DFT results

Task: estimate the PBEsol ΔSCF on r²SCAN+rVV10 geometries result for a surface Pt atom (bonded to 2 H and 9 Pt; 0.1 Å above the adsorbate-free surface's top heavy atom; one of 2 alike) beside reacted SiH3(NiPr2) (split into C6H14NSi (on Pt) and 3 × H (on Pt)) on bare Pt(111) (coverage 0.94 per nm²) (remark: its lab check passed, but had no case like this; other products may be lower).
Answer: binding energy of the Pt 4f7/2 photoemission line (zero at the Fermi level, calibrated using one measured line) 70.97 eV and Pt 4f7/2 chemical shift referenced to the substrate's own Pt 4f7/2 line -0.10 eV

Q: What does RPBE ΔSCF on r²SCAN+rVV10 geometries give for a Pt atom (in C8H13Pt; bonded to 3 C, and to 4 Ta of the surface) of reacted Pt(MeCp)Me3 (split into C8H13Pt (on Ta) and CH3 (on Ta)) on bare Ta(110) (coverage 0.81 per nm²) (remark: its lab check passed, but had no case like this; its calibration, in a metal, may not carry over; other products may be lower; less sure for a transition metal in a compound)?
A: The binding energy of the Pt 4f7/2 photoemission line (zero at the Fermi level, calibrated using one measured line) is 72.31 eV.